At the DFT-r2SCAN level, interstitial H near the HfO<sub>2</sub>/GaN(0001) interface (a-HfO<sub>2</sub> on Ga-face GaN(0001), interface 1, 1.0 Å into the a-HfO<sub>2</sub>, 1 O neighbours for q = +1, 2 Hf for q = -1) (remark: one site in one model; not converged with the cell's size; the same calculation in HSE06 missed its lab check) shows a +1/-1 trap level above the GaN valence band edge of 1.98 eV. At the DFT-r2SCAN level, a V_N–2H complex near the interface of Si<sub>3</sub>N<sub>4</sub> on the polar GaN faces (GaN(0001)/a-Si<sub>3</sub>N<sub>4</sub>, Ga face, interface 1, distance 1.5 Å into a-Si<sub>3</sub>N<sub>4</sub>) (remark: one site in one model; one charge is only metastable; the glass itself may hold the carrier; the passivant doesn't stay bonded at the defect; the defect moves or rebonds away from this site; the same calculation in HSE06 missed its lab check) shows a +3/+1 trap level above the GaN valence band edge of 0.50 eV and a +2/+1 trap level above the GaN valence band edge of -0.20 eV. At the DFT-r2SCAN level, an Al vacancy near the interface of pseudomorphic Al0.5Ga0.5N on GaN(0001) (1.0 Å into the Al0.5Ga0.5N from interface 2, the N face, (000-1), of GaN against Al0.5Ga0.5N, at a site bonded to 4 N) (remark: one site in one model; the defect moves or rebonds away from this site; not converged with the cell's size; the same calculation in HSE06 missed its lab check) shows a +3/0 trap level above the GaN valence band edge of 0.01 eV. According to TASK, an Al vacancy near the heterointerface of Al<sub>0.25</sub>Ga<sub>0.75</sub>N grown pseudomorphically on GaN(0001) (in Al<sub>0.25</sub>Ga<sub>0.75</sub>N, 6.1 Å from interface 2 (GaN (000-1), N face, against Al<sub>0.25</sub>Ga<sub>0.75</sub>N), 4 N neighbours) (remark: one site in one model; a metastable level in HSE06; the defect moves or rebonds away from this site; the same calculation in HSE06 missed its lab check) has a +3/+2 trap level above the GaN valence band edge of 0.64 eV.